Simulation summary

KMgAs in Pmmn, neutral K vacancy (V(K)), -3% biaxial epitaxial strain on (100) (ordered-phase indexing), 24-atom simulation cell by DFT (r2SCAN) (remark: doubtful: the moment doesn't fit the electron count, so bands are partly filled on this k-mesh) -> total spin moment ms of the cell 0.777 μ_B, maximum site-projected spin moment 0.050 μ_B
MgCdSe₂ in P3m1, neutral H interstitial defect (Hᵢ), 36 atoms per supercell by DFT (r2SCAN) (remark: doubtful: the moment doesn't fit the electron count, so bands are partly filled on this k-mesh) -> total spin moment ms of the cell 0.750 μ_B, maximum site-projected spin moment 0.075 μ_B
t-ZrO₂, Ta atom occupying a Zr lattice site (Ta(Zr)), substitution level 1/8 by DFT (r2SCAN) -> total spin moment ms of the cell 1 μ_B, maximum site-projected spin moment 0.700 μ_B
MgZnO2 in P3m1, Cu substituting for Zn (site 3 of 4), 1 in 12 by DFT (r2SCAN) -> total spin moment ms of the cell 1 μ_B, maximum site-projected spin moment 0.617 μ_B